Calculated properties

Q: What does optB88-vdW//rev-vdW-DF2 give for Si2Cl6(ads) → 2 SiCl3(ads) on NiSi2(111) with Si termination (remark: not checked against measurements)?
A: The reaction energy (each species adsorbed separately) is -1.39 eV.

Task: estimate the r²SCAN+rVV10 result for the reaction Al-N + HCl → Al-Cl + H-N of one molecule with one Al-N bond in amorphous AlN (at one 1.85 Å bond picked for a low transition state, with the attacked Al bonded to 4 N, and the leaving N to 4 Al at angles of 88°, 92° and 113° to the bond, in the product) (remark: a learned potential made the glass; other bonds change too; the molecule falls apart with no barrier; the attacked bond doesn't fully break).
Answer: Bader charge of the attacked Al 2.42 e, Bader charge of the leaving N -2.13 e, Bader charge of the molecule's Cl -0.94 e and Bader charge of the transferred H 0.42 e

Task: estimate the r²SCAN+rVV10 result for bare rutile TiO2(110) (remark: depends on the slab's thickness; a thin slab's edges, which may be those of its other face).
Answer: valence band maximum relative to the vacuum level -7.53 eV and conduction band minimum relative to the vacuum level -5.30 eV

Q: What does optB88-vdW//r²SCAN+rVV10 give for the reaction RuO3(OH)* + H2 → (RuO3(OH)·H2)* (with its H-H bond parted) on TiN(111), with a full layer of O in the places of the next N, and H on one O in three, carrying the product of O-H* + RuO4 → O* and (RuO4·H)* (0.93 nm² cell) (remark: not checked against measurements; other bonds change too; the path was followed in a higher electronic state; the reference surface relaxed to a lower form)?
A: The transition-state energy (relative to the separated reactants) is 0.70 eV.

Q: What does r2SCAN give for Hf0.5Zr0.5O2:Ce (Pca2₁, Ce on 12.5% of cation sites) ((111) thin film under 0% epitaxial strain, equal biaxial, one Hf14Zr14Ce4O64 SQS supercell, single-domain, Cartesian 1 along the longest lattice vector of the polar cell, 3 along +P with fluorite as the zero of polarization) (remark: not checked against measurements)?
A: The elastic constant C44 is 83 GPa, the elastic constant C55 is 76 GPa and the elastic constant C66 is 112 GPa.

Task: estimate the r2SCAN result for a Zn atom (bonded to 4 O; to 5 O without the defect; 3.74 Å from the defect) at an O vacancy holding one H (charge -1; as H on metal; the missing O was bonded to 2 In, 1 Ga and 1 Zn; nearest metals In at 1.6 Å, In at 2.0 Å, Zn at 2.2 Å, Ga at 3.3 Å and Ga at 3.4 Å) in amorphous InGaZnO4 (remark: such values missed their lab check; a learned potential made the glass; metals trap two of the electrons, and in HSE06 such forms are almost never as stable as charge +1; the sign means little, as η is near 1).
Answer: quadrupole coupling C_Q of ⁶⁷Zn 18.0 MHz and field-gradient asymmetry η 0.96

Q: What does r²SCAN with HSE06 band edges give for Au substituting for Zr (Au_Zr) in ordered Hf0.5Zr0.5O2 (P-1, triclinic) (chemically ordered alloy, growth conditions giving the lowest formation energy, Δμ(Au) = 0 eV, Δμ(Zr) = -9.04 eV with respect to elemental Au and Zr) (remark: not checked against measurements)?
A: The formation energy with Fermi level at valence band top (charge +1) is 2.24 eV, the formation energy with Fermi level at valence band top (charge 0) is 3.98 eV, the formation energy with Fermi level at valence band top (charge -1) is 5.20 eV, the formation energy with Fermi level at valence band top (charge -2) is 8.50 eV, the formation energy with Fermi level at valence band top (charge -3) is 12.27 eV and the formation energy with Fermi level in mid gap is 2.51 eV.

Q: What does r²SCAN-D4/SMD//B3LYP-D4 with no outer waters and a literature proton hydration energy give for the dissociation of [Si(OH)3(H2O)2]⁺ into [Si(OH)4], H2O and H⁺ in water (remark: the same calculation in ωB97M-V/SMD missed its lab check; the method's mean absolute error on like measurements is 4.0 log units)?
A: The pKa at 25 °C is -15.2.

Q: What does optB88-vdW//rev-vdW-DF2 give for an adlayer of CH3CH(CH2)CH3 on Al-terminated γ-TiAl(110) (1.37 nm² cell) (remark: not checked against measurements; the surface itself rearranges; at best metastable in rev-vdW-DF2; may be far too high, as forms that rebuild the surface were set aside)?
A: The mean formation energy per adsorbate (6.6 per nm², against CH4(g) and H2(g)) is 3.31 eV.

Task: estimate the PBE0-D3(BJ) result for the gas-phase reaction W(SiMe3)F5 → WF5 + SiMe3 (remark: not checked against measurements).
Answer: bond dissociation enthalpy at 298 K 183.2 kJ/mol and reaction entropy at 298 K and 1 bar 194 J/(mol K)

Task: estimate the PBE0-D3(BJ)//ωB97X-D3(BJ) result for the gas-phase ion-pair formation e⁻ + SnH2(OH) → SnH2⁺ (as loosely held pieces) + OH⁻ + e⁻ (remark: not checked against measurements).
Answer: thermochemical threshold energy at 0 K 8.89 eV

Task: estimate the r2SCAN result for the B-vacancy pair (B_Ge–Vac_Si) in zinc-blende Si0.5Ge0.5 (ordered alloy, charge state +1) (remark: such values missed their lab check; one k-point can split like atoms by about 0.3 eV; the frozen core may make Si's shifts 10 to 20% too large).
Answer: initial-state Si 2p binding-energy shift from the perfect crystal (mean over 3 atoms 2.6 Å from the defect's centre) 0.07 eV and initial-state Si 2p binding-energy shift from the perfect crystal (mean over 6 atoms 4.1 Å from the defect's centre) 0.24 eV

Task: estimate the r²SCAN+rVV10 result for a C atom (in C2H6In; bonded to 3 H and In; one of 2 alike) of reacted InMe3 (split into C2H6ClIn (with Cl from the slab, with no bond to the surface) and CH3 (on Si)) on Cl-covered Si(100)-p(2×1) with all dimers doubly occupied (one Cl per dimer Si) (adsorbate coverage of 0.85 per nm²) (remark: other products may be lower).
Answer: bond length C-H 1.09 Å, bond length C-In 2.14 Å and height above the adsorbate-free surface's top heavy atom 3.3 Å

Q: What does rev-vdW-DF2 give for CH3CHCHC* on NiSi(010) (Ni/Si termination, cell with b < a < c) (remark: this method missed its lab check)?
A: The formation energy (against CH4(g) and H2(g)) is 2.97 eV.

Task: estimate the transition-state theory on r²SCAN+rVV10 (no better than guessing on published processes) result for the initial uptake of tetrakis(dimethylamido)hafnium after the inhibitor aniline (100 Pa; a layer with a one-molecule gap in each cell wherever it stays) on bare W(110) versus amorphous Si3N4 with 4.3 F and 4.3 NH per nm² (precursor gas at 10 Pa) (remark: this method missed its lab check on sticking probabilities; first steps on ideal surfaces, not a film's selectivity; one patch of a glass that a learned potential made; the slab has a lower form; this approach missed its lab check on selectivity; uptake on W(110) may be too high).
Answer: log10 of the uptake rate on W(110) over that on fluorinated Si3N4 (150 °C) 0.7, log10 of the uptake rate on W(110) over that on fluorinated Si3N4 (250 °C) 2.4 and log10 of the uptake rate on W(110) over that on fluorinated Si3N4 (350 °C) 3.6

Task: estimate the transition-state theory with Eckart tunneling on ωB97M-V//ωB97X-D3(BJ) result for the gas-phase ligand exchange Pt(CH3)2(cod) + AlCl3 → Pt(CH3)(cod)Cl + Al(CH3)Cl2 (cod: 1,5-cyclooctadiene) (remark: not checked against measurements; part of the path wasn't followed, so the barrier may be higher; overstated, as the saddle lies below the reactants).
Answer: log10 of the rate constant in cm³ molecule⁻¹ s⁻¹ (100 °C, high-pressure limit) -10.7, log10 of the rate constant in cm³ molecule⁻¹ s⁻¹ (200 °C, high-pressure limit) -10.3, log10 of the rate constant in cm³ molecule⁻¹ s⁻¹ (300 °C, high-pressure limit) -10.4 and log10 of the rate constant in cm³ molecule⁻¹ s⁻¹ (400 °C, high-pressure limit) -11.1

Q: What does PBE0-D3(BJ)/SMD//B3LYP-D4 with no outer waters give for the aqueous conversion of [NbO(NO3)(OH)2(H2O)2] (distorted octahedral, singlet, ligand bound by 1 O) to [NbO(NO3)(OH)2(H2O)] (octahedral, singlet, ligand bound by 2 O) (balanced by liquid water; ligand, in any protonation state: nitrate) (remark: not checked against measurements)?
A: The standard Gibbs energy change at 25 °C is 0.3 kJ/mol.

Q: What does r²SCAN+rVV10//rev-vdW-DF2 give for IrH(PF3)3(a) → IrH(PF3)2(a) + PF3(a) on the iridium (111) surface (remark: the same calculation in rev-vdW-DF2 missed its lab check; the saddle is mainly another motion than the bond's breaking)?
A: The activation barrier from the adsorbed reactant is 0.03 eV.

Task: estimate the r²SCAN-D4//ωB97X-D3(BJ) result for the reaction RuH2F2(g) + e⁻ → RuH2F⁺(g, rearranged) + F⁻(g) + e⁻ (remark: not checked against measurements).
Answer: thermochemical threshold energy at 0 K 10.27 eV

Task: estimate the r²SCAN + Landauer transport result for W_Ru at the Σ5(310)[001] STGB in RuAl (CsCl structure) (solute coverage 1.18 atoms/nm²) (remark: this method missed its lab check on pure metals' clean boundaries; may not be converged).
Answer: specific resistance added to the clean boundary's 0.040 fΩ m², specific resistance 2.43 fΩ m², mean electron reflection probability 76.1 % and Landauer conductance per area 0.3129 ×10¹⁵ S/m²

Task: estimate the TASK result for nitrogen substituting for oxygen near the interface of amorphous Al2O3 on amorphous InGaZnO4 (z = 2.5 Å into amorphous InGaZnO4, with z = 0 at interface 1) (remark: one site in one model; the glass itself may hold the carrier; includes a wider rearrangement of the stack; the same calculation in HSE06 missed its lab check).
Answer: transition level above valence band of amorphous InGaZnO4 (+1/-1) 0.69 eV

Q: What does r²SCAN+rVV10 give for acetylacetone (enol) adsorbed on a free monolayer of WSe2 (adsorbed as the whole molecule, 0.66 per square nanometre)?
A: The shortest nonbonded distance from adsorbate H to surface Se is 2.98 Å.

Q: What does r2SCAN give for antipolar orthorhombic (Pbca) ZrO2 with Pb on 6.25% of the cation sites and compensating vacancies on 3.12% of the O sites (stress-free, one quasi-random Zr30Pb2O62 cell) (remark: not checked against measurements)?
A: The shortest edge of the pseudocubic cell is 5.033 Å, the middle edge of the pseudocubic cell is 5.141 Å and the longest edge of the pseudocubic cell is 5.298 Å.

Q: What does ωB97M-V//ωB97X-D3(BJ) give for the gas-phase dissociation NEtMe → CH3CH2NCH2 + H (parent molecule: ethylmethylaminyl radical) (remark: not checked against measurements)?
A: The bond dissociation energy at 0 K is 1.47 eV.

Q: What does LDA give for La-doped, O-deficient tetragonal ZrO2 (P42/nmc) with La on 12.5% of cation sites and compensating vacancies on 3.12% of O sites (lattice-matched to the polar phase's (001) plane under +2% biaxial strain, own minimum-energy orientation, cation disorder from a single Zr28La4O62 SQS) (remark: the same calculation in r2SCAN+rVV10 missed its lab check; the tetragonal cell is distorted, and is tetragonal only on average)?
A: The mean static permittivity (at fixed strain) is 31.5, the static permittivity normal to the film (at fixed strain, with its fourfold axis in the film's plane) is 35.3, the lowest principal static permittivity (at fixed strain) is 24.5, the middle principal static permittivity (at fixed strain) is 30.7 and the highest principal static permittivity (at fixed strain) is 39.4.

Q: What does PBEsol give for layer-ordered wurtzite AlN with Sc on 41.7% of cation sites, all in every second (0001) cation layer (no applied stress or strain, modeled with an Al28Sc20N48 cell)?
A: The longitudinal sound speed along c at open circuit is 8.26 km/s.

Task: estimate the optB88-vdW//rev-vdW-DF2 result for the reaction AlHBr* → AlH* + Br* on Al-terminated Al3Ti(110) (remark: this method puts whole depositions too far uphill).
Answer: reaction energy (each species adsorbed separately) 0.24 eV

Q: What does PBEsol on r²SCAN geometries give for shear displacement by [001] across the (100) plane in nickel monoaluminide (Pm-3m, cubic) (remark: not checked against measurements)?
A: The unstable stacking fault energy (relaxed only along the normal) is 1528 mJ/m².

Q: What does r²SCAN+rVV10 give for the reaction Si-O + HF → Si-F + H-O of one molecule with one Si-O bond in organosilicate glass (SiCOH) with CH3/Si = 1 (Si22C22O33H66 model) (one typical bond, r = 1.62 Å, θ(Si–O–Si) = 150°, nearest neighbors of attacked Si: 3 O and 1 C, of leaving O: 2 Si) (remark: barely checked against measurements; the glass is a bond-switching model; probably about 0.2 eV too low, to judge by coupled cluster on molecules)?
A: The transition-state energy (relative to the free gas and the empty glass) is 0.84 eV and the activation barrier (from the molecule's lowest state beside the bond) is 1.36 eV.

Q: What does r2SCAN give for SnO2 (P42/mnm) with Br on 3.12% of the O sites (1.7×10²¹ cm⁻³) (periodic array of neutral dopants, at the undoped r2SCAN lattice, site symmetry m) (remark: not checked against measurements; another form is close in energy, and other methods may prefer it)?
A: The lattice strain along c if the cell were freed is 0.940 %, the lattice strain perpendicular to c if the cell were freed is 1.429 %, the linear lattice strain per dopant density is 7.34 Å³ and the theoretical change in the band gap from the dopants' lattice strain alone is -0.427 eV.

Q: What does scalar-relativistic LDA give for an isolated neutral Mo–Os atom pair (lowest electronic state found, relative to the separated-atom limit) (remark: not checked against measurements; lacks spin-orbit coupling, which matters here)?
A: The interaction energy (1.8 Å apart) is -4.952 eV and the interaction energy (2 Å apart) is -6.253 eV.

Q: What does transition-state theory on HSE06-D3(BJ)//r²SCAN+rVV10 give for H2 adsorbed on Cu2O(100) with 5.6 bridging OH per nm² (a model of copper's native oxide), carrying the product of Ru(EtCp)2 → C14H17Ru* + H* (by C-H scission, and then H2O leaves to the gas, taking the surface's OH with it) (1.43 nm² cell, gas at 10 Pa) (remark: not checked against measurements; the precursor's own reaction is doubtful; the reference surface relaxed to a lower form)?
A: The log10 of the equilibrium fractional coverage by the intact molecule, ignoring reactions (250 °C) is -7.6.